HSEsol predicts that Ni3Sn4 (space group #12) (-3.6% uniaxial strain along [100], other dimensions held) (remark: doubtful: the average over energy may be far from the value at the Fermi level itself, and can even change the other way) has a density of states within about 0.2 eV of the Fermi energy of 0.306 states/eV per atom.
r2SCAN predicts that AgLaNZr (space group #63) (-1% biaxial strain in the (100) plane) has a density of states within about 0.2 eV of the Fermi energy of 0.556 states/eV per atom, a strain energy per atom of 2.820 meV per atom and a mean in-plane stress σ_∥ (positive = tensile) of -2.123 GPa.
PBEsol predicts that PdPt2Sb2 (space group #166) (+1% uniaxial strain along [11-20]) has a density of states within about 0.2 eV of the Fermi energy of 0.367 states/eV per atom, a strain energy per atom of 0.362 meV per atom and a tension-positive uniaxial stress of 0.588 GPa.
r2SCAN+D3(BJ) gives CdSiN2 (space group P-6m2) (on the lattice of ZnSiN2) a density of states within about 0.2 eV of the Fermi energy of 0.337 states/eV per atom and an average electron speed at the Fermi level of 5.809 10⁵ m/s.
TM gives AuCu3-type Al3U (+0.75% uniaxial strain along [001]) (remark: not the ground state) a density of states within about 0.2 eV of the Fermi energy of 0.998 states/eV per atom, a spin polarization near the Fermi level of 54.05 %, a largest on-site spin moment of 2.071 Bohr magnetons, a strain energy per atom of 0.371 meV per atom and a tension-positive uniaxial stress of 0.930 GPa.
SG4 predicts that CSi3Sn6 (space group #119) (remark: doubtful) has a density of states within about 0.2 eV of the Fermi energy of 0.199 states/eV per atom.
MS-PBEl gives AlB2-type B2Zr (space group #191) a density of states within about 0.2 eV of the Fermi energy of 0.106 states/eV per atom.
SCAN gives Al5NiTaW (space group #25) a density of states within about 0.2 eV of the Fermi energy of 0.450 states/eV per atom.